DFT results

Compound, Symmetry, System, Functional, Surface energy [J/m2]
SrTi2O5, Cmcm, (0 0 1) facet, DFT-r2SCAN, 0.73